Computed values

Compound & Space group & System & Method & Remark & Result \\
\hline
Si$_{0.5}$Ge$_{0.5}$(100) with coadsorbed OH (on every dimer Si) and H (on every dimer Ge) in an alternating-side pattern along the row & - & etch step (*GeH)(*Si)2Si(OH) + HF(g) + H2O(g) → (*Si)2SiF(OH) + *GeH2 + H2O(g) (HF breaking the Si-Ge dimer bond, with H2O as the proton's relay), attack on the 2.47 Å bond of Si, initial distances to O, Si, Si and Ge of 1.66, 2.35, 2.36 and 2.47 Å respectively, 1.22 nm² slab cell & r²SCAN+rVV10 & this method missed its lab check on barriers; one random arrangement of the alloy & activation barrier (from the adsorbed state) 0.83 eV; transition-state energy (relative to the separated reactants) -0.49 eV; reverse barrier (from the adsorbed products) 1.40 eV; overall barrier (largest rise from any state to a later one, desorption included) 0.83 eV \\
the reaction CH3OH* → CH2OH* + H* on Ru(0001) precovered with 0.6 cymene per nm² & - & 1.59 nm² cell, cymene: p-cymene & rev-vdW-DF2 & this method missed its lab check on clean surfaces' barriers; any barrier to entering the layer is left out & energy of the transition state relative to the gas-phase reactant -0.01 eV \\
diamond-cubic Ge & Fd-3m & S on Ge's site next to Si on Ge's site, at the measured lattice, charge +1, spin 1/2, about Cs symmetry, nucleus: Ge with 4 Ge at 2.44 to 2.45 Å, 6.09 Å from the atom with the most spin, mean of 2 alike & PBEsol on HSE06 geometries & the isotropic part lacks core polarization & isotropic ⁷³Ge hyperfine coupling a -9.94 MHz; axial ⁷³Ge hyperfine coupling b (A∥ = a + 2b) -0.88 MHz \\
Sr$_{4}$Ti$_{3}$O$_{10}$ in the Ruddlesden-Popper structure with 2 substitutional Ca on the Sr sublattice per 2-formula-unit cell & - & lowest arrangement found, stress-free, space group Pc & GGA-PBEsol & not checked against measurements; the Ruddlesden-Popper cell can't hold tilts that may lower it & lowest zone-center optical phonon (34-atom cell, no LO-TO splitting) 55 cm-1; highest zone-center optical phonon (34-atom cell, no LO-TO splitting) 811 cm-1 \\
InSb:N (F-43m, N_N = 2.3×10²⁰ cm⁻³, 1.56% of Sb sites) & - & periodically repeated neutral impurity, at the pure host's r2SCAN+rVV10 lattice constants, SOC not included & LAK on r²SCAN geometries & not checked against measurements & calculated band gap of the undoped host 0.350 eV \\
hydroxylated rutile SnO2(110), with 4.7 terminal OH and 4.7 bridging OH per nm² & - & reaction O-H* + SnEt4 → O-SnEt3* + C2H6 (first ligand exchange), 1.29 nm² cell & r²SCAN+rVV10 & other bonds change too; sensitive to the slab's thickness & length of the new Sn-O bond in the product 2.09 Å \\
Si–O bond cleavage in SiF$_{3}$-OGa(OH)$_{2}$(H$_{2}$O) (gallium silicate cluster model) by H$_{3}$PO$_{4}$ in aqueous solution & - & 3 additional explicit H₂O, etchant at 1 mol L⁻¹, associative reaction path & ωB97M-V/C-PCM//B3LYP-D4 & this method missed its lab check; the metal has fewer neighbors than in many solids, so may react far more easily than its film; the metal may hold too few waters; forms with a further bridge, which can be much lower, were left out & Gibbs energy barrier at 25 °C (largest rise from the reactants or any minimum reached first) 47.8 kJ/mol; log10 of the Eyring rate per bond in s⁻¹ (25 °C, 1 mol/L of etchant) 4.4 \\
monoclinic Ga$_{2}$O$_{3}$ & - & substitutional Li impurity at the Ga site complexed with an O vacancy, charge +2, spin 1, on the Ga site with 4 O at a mean 1.84 Å and the O site with 3 Ga at a mean 1.91 Å, about Cs symmetry, nucleus: O with 3 Ga at 1.86 to 2.02 Å, 2.5 Å from the atom with the most spin, mean of 2 alike & PBEsol on HSE06 geometries & - & isotropic ¹⁷O hyperfine coupling a -13.6 MHz; axial ¹⁷O hyperfine coupling b (A∥ = a + 2b) -17.3 MHz; quadrupole coupling eQVzz/h of ¹⁷O 1.72 MHz; net spin on the atom (in its Voronoi cell) 0.215 electrons \\
TiSi2 & Cmcm & I migration by the interstitial mechanism, at rest I takes a site of Si and pushes that atom out, at the highest saddle for diffusion within the (010) plane, I next to 2 Ti and 8 Si, host Si displaced off the lattice sites & r²SCAN & rough, from a coarse k-mesh & relaxation volume 41.2 Å³ \\
single Nb adatom at a square-microfacet (A-type) step on the Al(111) surface & - & - & r²SCAN+rVV10 & the adatom is metastable, as it's lower once it enters or rearranges the surface; functionals disagree on its spin & distance to the nearest Al atom (at the step's foot) 2.62 Å; magnitude of its Hirshfeld spin moment (at the step's foot) 1.23 μB \\
protonolysis reaction In(CH$_{3}$)$_{2}$Cl(g) + HCl(g) → In(CH$_{3}$)Cl$_{2}$(g) + CH$_{4}$(g) & - & - & transition-state theory with Eckart tunneling on r²SCAN-D4//ωB97X-D3(BJ) & the same calculation in ωB97M-V missed its lab check on rates & log10 of the rate constant in cm³ molecule⁻¹ s⁻¹ (100 °C, high-pressure limit) -15.5; log10 of the rate constant in cm³ molecule⁻¹ s⁻¹ (200 °C, high-pressure limit) -15.0; log10 of the rate constant in cm³ molecule⁻¹ s⁻¹ (300 °C, high-pressure limit) -14.6; log10 of the rate constant in cm³ molecule⁻¹ s⁻¹ (400 °C, high-pressure limit) -14.3 \\
the reaction SiBr2Cl2* → SiBr2Cl* + Cl* on Sc/Si-terminated ScSi(010) (axes c < a < b) & - & - & harmonic transition-state theory on optB88-vdW//rev-vdW-DF2 & the same calculation in rev-vdW-DF2 missed its lab check on barriers; it probably has a faster way to split; only an estimate, as no saddle converged; a reactant or product has no intact minimum & log10 of the backward rate constant in s⁻¹ (300 °C, per site at unit coverages) -23.2 \\
zincite (ZnO) & - & substitutional N impurity at the O site complexed with a substitutional Na impurity at the Zn site, C1-symmetric defect with net charge +4 & RPBE at r²SCAN's lattice & further local modes may be missing & mean distance from N to 2 O neighbours (for the defect's N) 1.270 Å \\
In-Ga-Zn oxide (amorphous, 10:1:1 metal atomic ratio) & - & O atom (neighbours Ga at 1.85 Å (which has 4 O), Zn at 1.99 Å (4 O), In at 2.17 Å (6 O), In at 2.43 Å (4 O); 3.06 Å from the defect) at an O vacancy holding two H (charge 0; as two H on metals; the missing O was bonded to 3 In and 1 Ga; nearest metals Ga at 1.8 Å, In at 2.3 Å, In at 2.4 Å, In at 2.5 Å and In at 3.6 Å) & HSE06 on r²SCAN geometries & such values missed their lab check; a learned potential made the glass; includes a lasting rearrangement of the glass; the sign means little, as η is near 1 & quadrupole coupling C_Q of ¹⁷O 1.90 MHz; field-gradient asymmetry η 0.97 \\
SiO$_{2}$ (amorphous, surface OH: 4.1 nm⁻²) & - & band of the Si-O stretch of OH bonded to Si (the lower in wavenumber of 2 such; 2 modes per cell) at the reacting site after the step O-H* + SiMe3(OEt) → O-SiMe2(OEt)* + CH4, lateral cell size 1.5 nm² & GGA-PBEsol & not checked against measurements; one small patch, and a learned potential made the glass; the product may have lower forms & infrared intensity (per cell, field normal to the surface) 19 km/mol \\
the aqueous cleavage of the Si-O bond of Si(OH)2-O in the ring Si(OH)2O(SiH2O)2 (a cluster model of strained SiO2) by HF2⁻ with NH4⁺ & - & 3 further explicit waters, etchant at 1 mol/L, its parts already together, associative path & LC-ωPBE-D3(BJ)/SMD//B3LYP-D4 & this method missed its lab check & Gibbs energy of the reactant complex relative to the separated reactants (25 °C) 10.9 kJ/mol; Gibbs energy of the first transition state relative to the separated reactants (Si-F forms and H transfer, 25 °C) 41.9 kJ/mol; Gibbs energy of the intermediate relative to the separated reactants (adduct, 25 °C) 27.2 kJ/mol; Gibbs energy of the second transition state relative to the separated reactants (Si-O breaks and 2 H transfers, 25 °C) 59.7 kJ/mol; Gibbs energy of the product complex relative to the separated reactants (25 °C) 2.5 kJ/mol \\